According to DFT-r2SCAN, In2Si (space group Fm-3m, no. 225) (remark: doubtful) has a DOS near EF (about ±0.2 eV) of 0.205 states/eV per atom.

At the DFT-r2SCAN level, InV2 (space group Cmcm, no. 63) shows a DOS near EF (about ±0.2 eV) of 0.930 states/eV per atom.

As measured, unstrained CuFeS2 (I-42d) has an ordered moment of 3.85 μB (for Fe). At the r2SCAN+SOC level, copper iron disulfide (CuFeS2) (space group P-4m2, no. 115) (using the CuAlS2 cell parameters) shows a DOS near EF (about ±0.2 eV) of 0.705 states/eV per atom, a maximum site-projected spin moment of 3.613 μB and a largest absolute orbital contribution to an atom's magnetic moment of 0.050 μB.

At the BEEF-vdW level, AlZnRh2Fe2Ti2 (space group P-4m2, no. 115) shows a DOS near EF (about ±0.2 eV) of 0.874 states/eV per atom, a spin polarization near EF of -31.84 % and a maximum site-projected spin moment of 0.246 μB.

At the DFT-PBEsol level, Ir4B (space group R-3m, no. 166) (using the Pt4B cell parameters) shows a DOS near EF (about ±0.2 eV) of 0.976 states/eV per atom.

At the rev-vdW-DF2+SOC level, VPt2SSe5 (space group P3m1) shows a DOS near EF (about ±0.2 eV) of 0.441 states/eV per atom, a maximum site-projected spin moment of 1.471 μB and a largest absolute orbital contribution to an atom's magnetic moment of 0.049 μB.

According to WC, Cu3Pt2Co (space group Pmmm, no. 47) ((001) plane strained biaxially by +1.5%) has a DOS near EF (about ±0.2 eV) of 0.719 states/eV per atom, a spin polarization near EF of -49.28 % and a maximum site-projected spin moment of 1.896 μB.

According to DFT-HSE06, PbTi4SiN2 (space group P-6m2, no. 187) has a DOS near EF (about ±0.2 eV) of 0.514 states/eV per atom.

According to DFT (LDA), HfTiW2C3 (space group Cm) has a DOS near EF (about ±0.2 eV) of 0.374 states/eV per atom.

According to AM05, Ga2AgTa (space group P4/mmm, no. 123) (using the TaCuGa2 cell parameters) has a DOS near EF (about ±0.2 eV) of 0.235 states/eV per atom and an average vF of 7.420 10⁵ m/s.

According to DFT-PBEsol, TiIr2Ni (space group I-4m2) (on the lattice of TiCo2Ni) has a DOS near EF (about ±0.2 eV) of 1.006 states/eV per atom, an average vF of 2.393 10⁵ m/s and a maximum site-projected spin moment of 0.000 μB.

Measurements on FeSn (P6/mmm) find an ordered moment of 1.5 μB (B35, for Fe, 77 K). According to DFT-PBEsol, iron monostannide (FeSn) (space group P6/mmm, no. 191) has a DOS near EF (about ±0.2 eV) of 0.886 states/eV per atom, a spin polarization near EF of -22.12 %, a maximum site-projected spin moment of 1.788 μB and a μ_orb of the most magnetic element of 0.057 μB.

According to DFT-r2SCAN, Ga4PBi3 (space group R3m, no. 160) (using the Ga4AsBi3 cell parameters) has a DOS near EF (about ±0.2 eV) of 0.093 states/eV per atom.

According to DFT-PBEsol, PtFeHfSi2 (space group I-4m2, no. 119) has a DOS near EF (about ±0.2 eV) of 0.439 states/eV per atom, a VRH shear modulus G of 97.59 GPa, a VRH Young's modulus of 253.3 GPa, an elastic constant C11 of 311.5 GPa, an elastic constant C12 of 157.5 GPa and an elastic constant C13 of 142.1 GPa.

In experiments on unstrained Fe3Al (D03, Fm-3m), the ordered moment is 1.46 μB (for Fe, 298 K, A site, neutron diffraction). According to DFT-HSE06, Fe3Al (space group Fm-3m) (-1% biaxial strain in the (111) plane) has a DOS near EF (about ±0.2 eV) of 0.436 states/eV per atom, a spin polarization near EF of -46.46 % and a maximum site-projected spin moment of 2.901 μB.

According to DFT-r2SCAN, FeCr3 (space group Cmcm, no. 63) has a DOS near EF (about ±0.2 eV) of 0.880 states/eV per atom, a spin polarization near EF of 39.47 % and a maximum site-projected spin moment of 2.077 μB.

At the rMS-RPBEl level, Sn3Y2 (space group Cmcm, no. 63) shows a DOS near EF (about ±0.2 eV) of 0.516 states/eV per atom.

According to DFT-r2SCAN, Bi4P3Se (space group Pm, no. 6) has a DOS near EF (about ±0.2 eV) of 0.346 states/eV per atom.

According to DFT-r2SCAN, TiNi2Pt (space group P4/mmm) (-3% biaxial strain in the (001) plane) (remark: doubtful: the average over energy may be far from the value at the Fermi level itself, and can even change the other way) has a DOS near EF (about ±0.2 eV) of 0.212 states/eV per atom.

According to DFT-PBEsol, Al5CoPt4 (space group P4/mmm, no. 123) (under +1.5% shear between [001] and [100]) has a DOS near EF (about ±0.2 eV) of 0.381 states/eV per atom, a spin polarization near EF of 1.79 %, a maximum site-projected spin moment of 0.688 μB, an E(ε) − E(0) of 0.934 meV atom⁻¹ and a σ_shear of 1.446 GPa.

At the r2SCAN+rVV10 level, Nb5Ge (space group P-62m, no. 189) shows a DOS near EF (about ±0.2 eV) of 0.837 states/eV per atom.

At the vdW-DF-cx level, RuSr2S4 (space group I4/mmm, no. 139) (P = 1 GPa) shows a DOS near EF (about ±0.2 eV) of 0.680 states/eV per atom.

According to optB88-vdW, Sn4AgAuPtCo (space group Cm, no. 8) has a DOS near EF (about ±0.2 eV) of 0.546 states/eV per atom.

According to DFT-r2SCAN, V6GaFe (space group Pm-3) has a DOS near EF (about ±0.2 eV) of 0.840 states/eV per atom.